Calculated properties

1. 2H-SnS2 in P-3m1, Re substituting for Sn, 1 in 9: LDA+SOC (remark: doubtful) net spin magnetization integrated over the cell 0.117 Bohr magnetons, maximum spin magnetic moment on a single atom 0.072 Bohr magnetons, largest single-atom μ_orb (magnitude) 0.029 Bohr magnetons
2. monoclinic BaPb2Ti3O9 in Pm, monoclinic, neutral missing oxygen atom (site 4 of 9), 30-atom simulation cell: GGA-PBEsol (remark: doubtful: the moment doesn't fit the electron count, so bands are partly filled on this k-mesh) net spin magnetization integrated over the cell 0.656 Bohr magnetons, maximum spin magnetic moment on a single atom 0.103 Bohr magnetons
3. monoclinic silver carbonate, nickel-for-carbon substitution, 1 out of 6: r2SCAN+rVV10 (remark: doubtful: the moment doesn't fit the electron count, so bands are partly filled on this k-mesh) net spin magnetization integrated over the cell 3.254 Bohr magnetons, maximum spin magnetic moment on a single atom 1.872 Bohr magnetons
4. rhombohedral Ga4Al4PAs7 in R3, rhombohedral, germanium-for-aluminum substitution (site 2 of 2), 1 out of 8: r2SCAN+D3(BJ) (remark: doubtful) net spin magnetization integrated over the cell 0.926 Bohr magnetons
5. YSc2Al3N6 in P-3m1, neutral Sc vacancy, 48-atom cell: SCAN+rVV10 (remark: doubtful: the moment doesn't fit the electron count, so bands are partly filled on this k-mesh) net spin magnetization integrated over the cell 2.095 Bohr magnetons, maximum spin magnetic moment on a single atom 0.295 Bohr magnetons
6. monoclinic Co3Se4O10Cl2 in C2/m, monoclinic, copper-for-cobalt substitution (site 2 of 2), 1 out of 6: GGA-PBEsol net spin magnetization integrated over the cell 16 Bohr magnetons, maximum spin magnetic moment on a single atom 2.560 Bohr magnetons
7. roquesite (copper indium sulfide), titanium-for-copper substitution, with 10% titanium: AM05 (remark: doubtful: the moment doesn't fit the electron count, so bands are partly filled on this k-mesh) net spin magnetization integrated over the cell 2.037 Bohr magnetons, maximum spin magnetic moment on a single atom 1.481 Bohr magnetons
8. tetragonal Pb8S3Se4Te in P4/mmm, tetragonal, bromine-for-selenium substitution (site 2 of 2), 1 out of 8: HSE (remark: doubtful) net spin magnetization integrated over the cell 0.000 Bohr magnetons, maximum spin magnetic moment on a single atom 0.000 Bohr magnetons
9. YHBrI in R3m, neutral I vacancy, 28-atom cell: optB88-vdW net spin magnetization integrated over the cell 1 Bohr magnetons, maximum spin magnetic moment on a single atom 0.173 Bohr magnetons
10. B-Nb2O5 in C2/c, Sc substituting for Nb, 1 in 8: r²SCAN net spin magnetization integrated over the cell 2 Bohr magnetons, maximum spin magnetic moment on a single atom 0.658 Bohr magnetons
11. trigonal Be3Zn3SeTe5 in P3m1, trigonal, iodine-for-tellurium substitution (site 5 of 5), 1 out of 15: DD-r2SCANH (remark: doubtful) net spin magnetization integrated over the cell 0.500 Bohr magnetons, maximum spin magnetic moment on a single atom 0.032 Bohr magnetons
12. wolframite indium tantalate in P2/c, monoclinic, mercury-for-indium substitution, 1 out of 8: r²SCAN net spin magnetization integrated over the cell 1 Bohr magnetons, maximum spin magnetic moment on a single atom 0.223 Bohr magnetons
13. monoclinic CdHg2S2Se in C2, monoclinic, antimony-for-selenium substitution, 1 out of 4: rVV10 (remark: doubtful) net spin magnetization integrated over the cell 0.108 Bohr magnetons, maximum spin magnetic moment on a single atom 0.030 Bohr magnetons
14. triclinic Fe3Al2Si3 in P-1, triclinic, tantalum-for-aluminum substitution (13-fold site), 1 out of 8: AM05 net spin magnetization integrated over the cell 1.931 Bohr magnetons, maximum spin magnetic moment on a single atom 0.349 Bohr magnetons
15. fluorite plutonium dioxide, neutral oxygen interstitial, 24-atom simulation cell: LDA+U net spin magnetization integrated over the cell 30 Bohr magnetons, maximum spin magnetic moment on a single atom 4.325 Bohr magnetons
16. rhombohedral bismuth ferrite, rhenium-for-iron substitution, 1 out of 8: WC (remark: doubtful: the moment doesn't fit the electron count, so bands are partly filled on this k-mesh) net spin magnetization integrated over the cell 2.134 Bohr magnetons, maximum spin magnetic moment on a single atom 3.724 Bohr magnetons
17. rhombohedral Ta3WO6 in R3, rhombohedral, vanadium-for-tantalum substitution (site 3 of 3), 1 out of 12: HSE net spin magnetization integrated over the cell 0.000 Bohr magnetons, maximum spin magnetic moment on a single atom 2.258 Bohr magnetons
18. tetragonal tristrontium silicate in P4/ncc, tetragonal, rhenium-for-strontium substitution (6-fold site), 1 out of 12: GGA-PBEsol net spin magnetization integrated over the cell 5 Bohr magnetons
19. scheelite-type yttrium orthovanadate, zinc-for-vanadium substitution, 1 out of 4: r²SCAN net spin magnetization integrated over the cell 3 Bohr magnetons, maximum spin magnetic moment on a single atom 0.735 Bohr magnetons
20. monoclinic WAlO4 in C2/m, monoclinic, lead-for-aluminum substitution, 1 out of 6: GGA-PBEsol net spin magnetization integrated over the cell 1 Bohr magnetons
21. orthorhombic Ta2Rh5Ni in Pbam, orthorhombic, iron-for-nickel substitution, 1 out of 4: r2SCAN+rVV10 (remark: doubtful) net spin magnetization integrated over the cell 2.291 Bohr magnetons
22. CoAg2Al2 in I4mm, Cd substituting for Al (12-fold site), 1 in 10: r²SCAN (remark: doubtful) net spin magnetization integrated over the cell 5.075 Bohr magnetons
23. orthorhombic Al4TiGeO10 in Amm2, orthorhombic, silicon-for-aluminum substitution (site 2 of 2), with 8.33% silicon: r2SCAN+rVV10 net spin magnetization integrated over the cell 1 Bohr magnetons, maximum spin magnetic moment on a single atom 0.426 Bohr magnetons
24. hexagonal NaY3SiS7 in P6_3, hexagonal, neutral sodium interstitial, 24-atom simulation cell: r²SCAN net spin magnetization integrated over the cell 1.001 Bohr magnetons, maximum spin magnetic moment on a single atom 0.316 Bohr magnetons